CoAuAgIn (I-4m2), at 6 GPa by DFT (PBEsol) -> density of states within about 0.4 eV of the Fermi level 0.763 states/eV per atom, largest spin moment on one atom 1.118 μB
TiWRu3Co2Ni (I2_12_12_1), at 8 GPa by vdW-DF-cx -> density of states within about 0.4 eV of the Fermi level 0.971 states/eV per atom